Calculated properties

W(110) clean surface, reaction EtSH → SEt* + H* (dissociative adsorption), periodic surface cell, 1.13 nm² / RPBE//r²SCAN+rVV10 (remark: r2SCAN+rVV10 missed its lab check on barriers) / activation energy from the adsorbed state 0.25 eV / apparent barrier referenced to separated reactants -0.64 eV / reverse barrier 1.75 eV
Ni adatom on a free-standing 1T-TiS2 monolayer containing a single top-layer S vacancy, adsorbed from above / r²SCAN+rVV10 (remark: the spin state depends on the k-mesh) / Hirshfeld moment on Ni 0.05 μ_B / total magnetization 1.3 μ_B
LuPtSn (P-62m), r²SCAN geometry / r²SCAN + Boltzmann transport with a constant mean free path (remark: this method missed its lab check; so anisotropic that a polycrystal's value can lie far from the mean) / Hall carrier concentration nH at 295 K (from the magnitude of the mean RH) 0.535 ×10²² cm⁻³ / Hall mobility per nm of mean free path at 295 K 4.44 cm²/(V s)
Li3Tl (Fm-3m), r²SCAN geometry / PBEsol + Boltzmann transport with a constant mean free path (remark: the same calculation in r2SCAN missed its lab check) / low-field ordinary Hall constant at 295 K (positive if hole-like) 0.623 ×10⁻¹⁰ m³/C
adlayer of dmap on Ni-terminated δ-Ni2Si(100) (axes b < a < c), 1.05 nm² cell, dmap: 1-dimethylamino-2-propoxide / rev-vdW-DF2 (remark: not checked against measurements; a forced packing, past saturation) / mean formation energy per adsorbate at 4.8 per nm², referenced to CH4(g), H2O(g), NH3(g) and H2(g) 4.18 eV
beta-Ga2O3 (C2/m), As on O's site, on the O site with 3 Ga neighbours at a mean 1.87 Å, net spin 0 μB at charge +1 and 1 μB at charge 0, in a metastable form at charge 0 / HISS (remark: one charge is never the lowest (negative U); the host also self-traps holes; such values missed their lab check) / vertical emission energy for recombination of a valence band hole with the defect in charge state 0 2.40 eV
gaseous SiH2MeCl, name: chloro(methyl)silane / ωB97M-V without VV10//ωB97X-D3(BJ) / dipole moment 1.84 D
Hf-doped wurtzite Al0.67Sc0.33N with Hf on 6.25% of cation sites and charge-compensating vacancies on 2.08% of cation sites, 0 GPa, Al28Sc16Hf3N48 quasirandom supercell, single configuration, one polar domain / HSE (remark: not checked against measurements) / elastic modulus C11 291 GPa / elastic modulus C12 149 GPa / elastic modulus C13 130 GPa / elastic modulus C33 187 GPa / elastic modulus C44 105 GPa
amorphous Al2O3 with 7.2 OH per nm², O atom (bonded to C, and to Al of the surface) of intact adsorbed HCHO, coverage 0.90 per nm² / r²SCAN ΔSCF on r²SCAN+rVV10 geometries (remark: one small patch, and a learned potential made the glass; the surface is metastable, as it has a lower form; at best metastable, as a reacted form is lower) / ΔBE_initial(O 1s) vs. substrate peak 2.94 eV
the intermediate in the aqueous cleavage of the Zn-O bond of Zn(OH)(H2O)2-OIn(OH)2(H2O) (a cluster model of an oxide of In, Ga, Zn or Sn, such as IGZO or ITO) by HF with H3O⁺, 3 further explicit waters, etchant at 1 mol/L, its parts already together, a path on which the metal first binds the new group; at this point: with the bond whole and a new group other than water on the metal / ωB97M-V/SMD//B3LYP-D4 / Wiberg index of the scissile Zn–O bond to the leaving group 0.16 / partial charge on the central Zn from IAO population analysis 1.59 e / q_IAO(leaving O) -0.98 e / Zn-F Wiberg bond order (new bond) 0.21
the reaction SiCl* → Cl* + Si* on Mo/Si-terminated tetragonal MoSi2(110) / rev-vdW-DF2 (remark: this method missed its lab check; an earlier saddle may be higher) / activation barrier relative to the adsorbed reactant 0.04 eV
tellurantimony (Sb2Te3), ruthenium substitutional on antimony, under the most favourable growth conditions for the dopant, Δμ_Ru = -0.92 eV and Δμ_Sb = -0.09 eV relative to the elemental phases / r²SCAN+rVV10 with HSE06 band edges + a hydrogenic model with r²SCAN's band mass (remark: an unsure finite-size correction; not checked against measurements) / formation energy E_f of the defect with charge 0 for a Fermi level at the top of the valence band 1.41 eV